Calculated properties

Compound & Symmetry & Case & Theory & Al-N bond length (most elongated bond of this type) under a tensile strain of 25% [Å] & Al-N bond length (most elongated bond of this type) under a tensile strain of 26.2% [Å] \\
\hline
aluminum nitride AlN & P6$_{3}$mc & wurtzite, uniaxial tension along [2-1-13], all other stress components relaxed & r2SCAN meta-GGA & 2.157 & 2.184 \\